Simulation summary

crystal; space group; system; functional; remark; result
Hf6MnZn5; Immm; Hf_Zn (q = 0) (next to 8 Hf), 24-atom supercell, elemental reference states; hybrid DFT (HSE06); doubtful: it includes the strain energy of another functional's geometry; defect formation enthalpy ΔHf 2.50 eV
KTlTe5; Cm; Te_i (q = 0), supercell of 28 atoms; hybrid DFT (HSE06); doubtful; N(E) within ~0.4 eV of EF 0.154 states/eV per atom
Co2AuCuSn4; P-3m1; -; hybrid DFT (HSE06); -; calculated VBM–CBM gap 0.00 eV
HfTa2Al2; -; (100) film, about 11 Å thick (on the ordered crystal's own axes), with Ga for the outermost Al; hybrid DFT (HSE06); -; calculated VBM–CBM gap 0.00 eV
YNi2Al3; P6/mmm; V_Al (q = 0) (site 1 of 2), supercell of 36 atoms; DFT (r2SCAN); -; N(E) within ~0.4 eV of EF 0.472 states/eV per atom
MgLa3Al; -; thin film exposing the (001) face, t_film ≈ 11 Å, surface ∥ parent {110}_tet, Lu replacing the outermost La; DFT (PBEsol); -; N(E) within ~0.2 eV of EF 1.073 states/eV per atom
LaPd2Hg2; Fmmm; -; hybrid DFT (HSE06); -; calculated VBM–CBM gap 0.00 eV
Ba2SrAg (010) surface; Pnma; 16.6 Å slab; hybrid DFT (HSE06); doubtful: it includes the strain energy of another functional's geometry; surface energy 0.35 J/m^2
HfScMn4Al8; P4/mmm; -; MACE-MPA-0 (machine-learned potential); -; bulk modulus K 98 GPa
Ag7Sn; Fm-3m; Ag_Sn (q = 0), supercell of 32 atoms; r2SCAN+SOC; doubtful; N(E) within ~0.4 eV of EF 0.252 states/eV per atom
La2FePdO6; R-3; Ni_Pd, 1-in-4 replacement; r2SCAN+rVV10; not the ground state; "N(E) within ~0.4 eV of EF 0.152 states/eV per atom; electron spin polarization in an energy window around EF -62.31 %; net μ_spin per cell 19.97 μ_B; maximum local spin moment 3.814 μ_B"
MoTlOCl4; -; two-dimensional crystal; PBEsol+DMFT; -; "largest paramagnetic-state d-shell local moment at long times 0.907 μ_B; largest unscreened (instantaneous) d-shell local moment 1.720 μ_B"